Computed values

compound; symmetry; system; functional; result
HfGeSi2O8; #6; -; DD-r2SCANH; calculated direct band gap 4.772 eV
Cs4Au2PBi; #38; constrained to the Cs4Ag2PBi lattice; DD-RSH-CAM; "calculated direct band gap 1.704 eV; median energy of optical transitions 3.808 eV"
C18H8N4O2; #12; -; DFT-LDA; calculated direct band gap 1.410 eV
MgGeTeO6; #149; constrained to the CdGeTeO6 lattice; HSE06 hybrid DFT; calculated direct band gap 4.459 eV
BaSb2Nb2O9; #139; -; HSE06+D3(BJ); "calculated direct band gap 3.177 eV; median energy of optical transitions 7.172 eV"
strontium lead hydride (Sr2PbH8); #12; -; GW (G₀W₀@r2SCAN); calculated direct band gap 3.083 eV
Al4In3P4As3; #160; at 3 gigapascals; HSE06 hybrid DFT; calculated direct band gap 1.779 eV
cesium titanium iodide (Cs2TiI6); #225; -; HSE06 hybrid DFT; calculated direct band gap 1.881 eV